{"formula": "HfTaC2", "sg": "#123", "case": "neutral C vacancy (VC) (next to 4 Hf and 2 Ta), 32-atom cell", "xc": "rev-vdW-DF2", "average DOS within approximately ±0.4 eV of the Fermi level [states/eV per atom]": 0.265}
{"formula": "hcp Mg", "xc": "r2SCAN meta-GGA", "remark": "doubtful", "average DOS within approximately ±0.4 eV of the Fermi level [states/eV per atom]": 0.333}
{"formula": "Hf2ZrSe3Te3", "sg": "#8", "case": "As dopant on a Te site (AsTe) (next to 3 Hf), 11.1% As", "xc": "optB88-vdW", "average DOS within approximately ±0.4 eV of the Fermi level [states/eV per atom]": 0.197}
{"formula": "Ta10Ge3Si3", "sg": "#42", "xc": "AM05", "average DOS within approximately ±0.4 eV of the Fermi level [states/eV per atom]": 0.373}
{"formula": "CaIrO3", "sg": "#63", "xc": "DFT-LDA", "average DOS within approximately ±0.4 eV of the Fermi level [states/eV per atom]": 0.529}
{"formula": "OsRu3B8", "sg": "#38", "case": "Fe dopant on a Ru site (FeRu) (site 2 of 2), 1 in 9", "xc": "DFT-LDA", "average DOS within approximately ±0.4 eV of the Fermi level [states/eV per atom]": 0.245}
{"formula": "HfTaCN", "sg": "R3m", "case": "neutral C-on-N antisite, 28-atom cell", "xc": "rSCAN", "average DOS within approximately ±0.4 eV of the Fermi level [states/eV per atom]": 0.263}
{"formula": "Sn2Si3C2Ge3", "sg": "Cm", "case": "Al substituting for Sn (4-fold site), 1 in 6", "xc": "DFT (PBEsol)", "average DOS within approximately ±0.4 eV of the Fermi level [states/eV per atom]": 0.179}